Simulation summary

At the ωB97X-D3(BJ) level, gaseous Zr(CH3)2Cl2 shows an electric dipole moment of 1.82 D.
At the B3LYP-D4/C-PCM level, the transition state in the aqueous oxidation of the Ge-H bond of GeH3-H by H2O2 with NH3 (3 further explicit waters, etchant at 1 mol/L, its parts already together, one-step oxidation; at this point: Ge-O forms, H-O forms, Ge-H breaks, O-O breaks and H transfer) shows a distance between the central Ge and the leaving H of 1.662 Å, an abs(ν_imag) of 770 cm-1, a germanium–oxygen separation along the forming bond of 2.796 Å and a ∠(incoming group···central atom–leaving group) of 15 degrees.